Calculated properties

## rhombohedral CeBaP₂ (space group R3̄m, rhombohedral)
r²SCAN+rVV10 results
centre of gravity of the occupied P 3p states with respect to the top of the valence band: -1.05 eV